C on the Si site adjacent to H in an interstitial position (C$_{\mathrm{Si}}$–H$_{\mathrm{i}}$) in zinc-blende Si$_{0.5}$Ge$_{0.5}$ (F-43m) (atomically ordered alloy, net magnetization 1 μB/cell (q = 0), 0 μB/cell (q = -1), metastable structure at q = -1) was studied in DD-r²SCAN (remark: the same atoms are lower as another defect; such barriers missed their lab check, and real ones can be far lower), where its classical electron capture barrier at charge 0 from the configuration coordinate diagram equals 0.02 eV, its Marcus barrier height for electron trapping at the defect with charge 0 equals 0.00 eV and its Marcus-theory energy barrier to hole capture, initial charge -1 equals 0.71 eV.
the reaction TiCpCl3(g) + 17/3 SiH2Cl2(g) → TiSi2(s) + 5/3 CH3CCH(g) + 11/3 SiCl2(g) + 4/3 H2(g) + 7 HCl(g) was studied in rev-vdW-DF2 (remark: this method missed its lab check, putting depositions too far uphill), where its electronic contribution to the reaction energy equals 13.12 eV, its reaction free energy at 200 °C with each gas at 1 bar equals 7.99 eV, its reaction free energy at 300 °C with each gas at 1 bar equals 7.00 eV and its reaction free energy at 400 °C with each gas at 1 bar equals 6.01 eV.
Within HSE06 on r²SCAN+rVV10 geometries, orthorhombic antipolar HfO$_2$ (space group No. 61, Pbca) containing magnesium on 6.25% and molybdenum on 6.25% of its cation sites (0 GPa, Hf$_{28}$Mg$_2$Mo$_2$O$_{64}$ quasirandom supercell, single configuration) (remark: not checked against measurements) is found to have a ΔE$_{HOMO}$ relative to the polar Pca2_1 phase, aligned at the anions of -0.11 eV and a conduction-band-minimum shift from the polar Pca21 phase's value, anion-aligned of -0.07 eV.
La on Zr's site next to a vacancy of O in HfZrO4 (Pc) (on the O site with 1 Hf + 2 Zr neighbours at a mean 2.11 Å, net spin 0 μB at charge +1 and 1 μB at charge 0) was studied in DD-r²SCAN, where its (0/+1) charge transition level above the VBM equals 4.28 eV and its (0/+1) charge transition level below the CBM equals 2.06 eV.
Within RPBE//rev-vdW-DF2, scission of surface-bound CH$_3$OH into surface-bound CH$_3$ and OH on Ir(111) predosed with O to 9.7 atoms/nm² (cell cross-section 1.03 nm^2) (remark: not checked against measurements; the layer rearranges into a higher form than its reference, and a lower one may exist; the search may have missed a lower arrangement of the layer) is found to have a reaction energy at infinite separation of the adsorbed species of 0.81 eV.
An O atom (bonded to 1 Si at 1.69 Å and 3 Hf at 2.28 to 2.50 Å; bonded to the added Si; 4.2 Å into the monoclinic HfO2(010) from the electrode's outer plane) at Si on Hf's site (3.6 Å into the monoclinic HfO2(010) from the electrode's outer plane) in a stack of TiN(001)/monoclinic HfO$_2$(010)/TiN(001) capacitor with excess oxygen (3.7 atoms/nm²) was studied in LAK ΔSCF on r²SCAN geometries (remark: atoms' shifts narrowly missed their lab check; one small model of the interface; includes a wider rearrangement of the stack; the shift's zero is unsure by a few tenths of an eV), where its ΔBE(O 1s) vs. the defect-free m-HfO$_2$(010) mean at 3–5.5 Å from the metal equals 0.94 eV.
Within DD-RSH-CAM, Mo on the Ba site (Mo$_{\mathrm{Ba}}$) in tetragonal BaO$_3$Ti (P4mm) (remark: the perfect host is probably unstable at 0 K) is found to have a r$_{min}$(Mo–O), charge state q = +1 of 1.96 Å, a Mo off-site displacement, q = +1 of 0.91 Å, a r$_{min}$(Mo–O), charge state q = 0 of 1.95 Å and a Mo off-site displacement, q = 0 of 0.92 Å.
Within r2SCAN meta-GGA, B-site C at a perfect (undissociated) screw dislocation in BN (F-43m) (1/2⟨110⟩ Burgers vector, ⟨110⟩ line direction, most stable core configuration found, defect spacing 10.2 Å along the line) (remark: not checked against measurements) is found to have a core-site defect level (+1/0) above bulk E$_v$ of 2.22 eV, a core-site defect level (0/-1) above bulk E$_v$ of 2.23 eV and a +1/-1 charge-state transition energy in the bulk crystal, away from the dislocation, referenced to the bulk valence band edge of 4.53 eV.